## Ba2CrO6Ru (No. 166), transition: Curie
r2SCAN linear response, mean field results
mean-field Curie temperature from linear-response theory: 922 K

## TiVF$_{6}$ (R-3, rhombohedral), transition: Curie
r2SCAN linear response, mean field results
mean-field Curie temperature from linear-response theory: 376 K

## Rb4Fe10O17 (P1), transition: Curie
r2SCAN linear response results
mean-field Curie temperature from linear-response theory: 1482 K
Curie-Weiss temperature from linear response: -1429 K
width of the magnon spectrum calculated by linear response: 208 meV
D$_{sw}$ (linear response): 1261 meV Å²

## Fe$_{2}$IrSi (F-43m, cubic), transition: Curie
r2SCAN linear response results
mean-field Curie temperature from linear-response theory: 1429 K
Curie-Weiss temperature from linear response: 1324 K
width of the magnon spectrum calculated by linear response: 579 meV
D$_{sw}$ (linear response): 562 meV Å²

## CrO6RuSr2 (No. 148), transition: Curie
PBE+U linear response, mean field results
mean-field Curie temperature from linear-response theory: 708 K

## KFePdF$_{6}$ (F-43m, cubic), transition: Curie
r2SCAN+U linear response results
mean-field Curie temperature from linear-response theory: 700 K
Curie-Weiss temperature from linear response: -417 K
width of the magnon spectrum calculated by linear response: 214 meV
D$_{sw}$ (linear response): 755 meV Å²

## LiMnAuAl (F-43m, cubic), transition: Curie
PBE linear response, mean field results
mean-field Curie temperature from linear-response theory: 1045 K

## MnNiSi (Pnma, orthorhombic), transition: Curie
r2SCAN linear response, mean field results
mean-field Curie temperature from linear-response theory: 1168 K

## Ac$_{4}$NiMn$_{3}$O$_{12}$ (R-3, rhombohedral), transition: Curie
r2SCAN+U linear response results
mean-field Curie temperature from linear-response theory: 699 K
Curie-Weiss temperature from linear response: 696 K
width of the magnon spectrum calculated by linear response: 230 meV
D$_{sw}$ (linear response): 239 meV Å²

## Fe$_{3}$Pt (P4/mbm, tetragonal), transition: Curie
PBE linear response, mean field results
mean-field Curie temperature from linear-response theory: 892 K

## TaVO4 (I41md), transition: Curie
PBE+U linear response, mean field results
mean-field Curie temperature from linear-response theory: 122 K

## Fe$_{3}$Cr$_{5}$S$_{12}$ (P1, triclinic), transition: Curie
r2SCAN linear response results
mean-field Curie temperature from linear-response theory: 645 K
D$_{sw}$ (linear response): 251 meV Å²